Computed values

4H-SiC (P63mc), O on C's site next to Si on C's site, 4H polytype, charge +1, spin 1/2, on the hexagonal site of C and the quasi-cubic site of C, about Cs symmetry, nucleus: Si with 4 C at 1.88 to 1.89 Å, 2.94 Å from the atom with the most spin
functional: DD-PBE0 on HSE06 geometries
remark: this charge is never the stable one; the isotropic part lacks core polarization
isotropic ²⁹Si hyperfine coupling a: -26.7 MHz
axial ²⁹Si hyperfine coupling b (A∥ = a + 2b): -2.25 MHz

diamond cubic silicon, indium–gold defect pair (InSi–AuSi), charge 0, spin 1, about C3v symmetry, nucleus: Si with 4 Si at 2.35 to 2.36 Å, 5.93 Å from the atom with the most spin, mean of 6 alike
functional: r2SCAN on HSE06 geometries
remark: the ground state is unsure; the isotropic part lacks core polarization
isotropic ²⁹Si hyperfine coupling a: -9.65 MHz
axial ²⁹Si hyperfine coupling b (A∥ = a + 2b): -2.07 MHz